{"compound": "TiMo₂HfN₂", "space_group": "No. 6", "method": "SevenNet-l3i5 (machine-learned potential)", "lowest optical phonon at the zone centre (negative if imaginary) [cm⁻¹]": 97.32}
{"compound": "TaZrSi", "space_group": "No. 139", "method": "PET-OMAD-S (machine-learned potential)", "volume [Å³/atom]": 17.8}
{"compound": "PbSc₂Sb", "space_group": "No. 166", "method": "OFR2", "energy of formation [eV/atom]": -0.69}
{"compound": "B2PBi", "space_group": "R3m", "system": "on the lattice of B2PSb", "method": "AM05", "density of states within about 0.2 eV of the Fermi level [states/eV per atom]": 0.053}
{"compound": "AlAg", "space_group": "No. 123", "method": "LDA", "density of states within about 0.2 eV of the Fermi level [states/eV per atom]": 0.361, "mean Fermi velocity [10⁵ m/s]": 9.697, "Drude plasma energy (mean over directions) [eV]": 8.403, "Drude plasma energy (in the basal plane) [eV]": 8.311, "Drude plasma energy (along c) [eV]": 8.583, "resistivity times mean free path, ρλ (mean over directions) [10⁻¹⁶ Ω m²]": 7.864}
{"compound": "CuZrHf", "space_group": "No. 123", "method": "PET-OMat-S (machine-learned potential)", "volume [Å³/atom]": 19.1}
{"compound": "VLaO₄", "space_group": "No. 88", "system": "external pressure of 1.5 GPa", "method": "r²SCAN+D3(BJ)-ATM", "static permittivity": 17.0}
{"compound": "AuRh₂Co", "space_group": "No. 119", "method": "HSE06", "remark": "doubtful: the result may have an error that comes from the set-up or the analysis; without LO-TO splitting", "top optical phonon [cm-1]": 440}
{"compound": "Al₂NP", "space_group": "No. 31", "system": "(001)-plane biaxial strain: -1%", "method": "PET-MAD-S 1.6 (machine-learned potential)", "mean lattice thermal conductivity at 300 K [W/(m K)]": 39.73, "mean lattice thermal conductivity at 300 K with a single isotope of each element [W/(m K)]": 39.74}
{"compound": "full-Heusler SnPd₂Sc", "system": "uniaxially strained by +1% along [001]", "method": "SCAN+rVV10", "density of states within about 0.2 eV of the Fermi level [states/eV per atom]": 0.431, "mean Fermi velocity [10⁵ m/s]": 5.463, "energy relative to the unstrained cell [meV/atom]": 0.211, "uniaxial stress, positive in tension [GPa]": 0.428}
{"compound": "Ge2Pb5C", "space_group": "Pmm2", "method": "r2SCAN", "density of states within about 0.2 eV of the Fermi level [states/eV per atom]": 0.321}
{"compound": "Al₅CuY", "space_group": "No. 123", "method": "PBEsol", "volume [Å³/atom]": 17.5}
{"compound": "TiAl3-type Pd₃Ta", "method": "LDA", "computed band gap [eV]": 0.00}
{"compound": "Bi₃YO₄Se₂", "space_group": "No. 38", "system": "(001)-plane biaxial strain: +1%", "method": "HSE06", "computed smallest direct gap [eV]": 2.543}
{"compound": "Zn₄AgHf", "space_group": "No. 123", "method": "N12", "computed band gap [eV]": 0.00}
{"compound": "LaYRhGe", "space_group": "Amm2", "method": "optB88-vdW", "remark": "doubtful: it includes the strain energy of another functional's geometry", "energy of formation [eV/atom]": -0.84}
{"compound": "Mg2CuInSe4", "space_group": "Cm", "method": "r2SCAN", "volume [Å³/atom]": 25.5}
{"compound": "CIN", "space_group": "No. 160", "system": "external pressure of 2 GPa", "method": "HSE12", "computed band gap [eV]": 5.80}
{"compound": "CuInSSe", "space_group": "I212121", "method": "PBE0", "volume [Å³/atom]": 22.9}
{"compound": "Ag₃K₃P₂", "space_group": "No. 166", "method": "r²SCAN+D4", "mean electronic relative permittivity": 6.944, "long-wavelength refractive index (mean over directions)": 2.635}
{"compound": "HgN₂", "space_group": "No. 12", "method": "PBEsol", "remark": "doubtful: two programs disagree under PBEsol", "computed band gap [eV]": 0.75}
{"compound": "Zr₃BC₃", "space_group": "No. 123", "method": "PBEsol", "density of states within about 0.2 eV of the Fermi level [states/eV per atom]": 0.234, "shear modulus (Hill average) [GPa]": 139.3, "Young's modulus (Hill average) [GPa]": 342.7, "elastic constant C11 [GPa]": 407.4, "elastic constant C12 [GPa]": 143.6, "elastic constant C13 [GPa]": 73.92}
{"compound": "MoRe₂S₅Te", "space_group": "No. 156", "method": "r²SCAN+D3(BJ)", "remark": "doubtful", "energy of formation [eV/atom]": -0.51}
{"compound": "TaLu₃O₇", "space_group": "No. 20", "system": "same cell size and shape as La₃TaO₇", "method": "HSE06", "computed band gap [eV]": 4.99}